r2SCAN+rVV10 gives polar orthorhombic (Pca21) ZrO2 with Ga on 6.25% of the cation sites and compensating vacancies on 1.56% of the O sites (stress-free, one quasi-random Zr30Ga2O63 cell, uniform polarization reversal with oxygen crossing the cation planes, through Pbcm) a transition-state volume per cation of 32.87 Å3 and a theoretical bandgap energy (at the transition state) of 3.82 eV.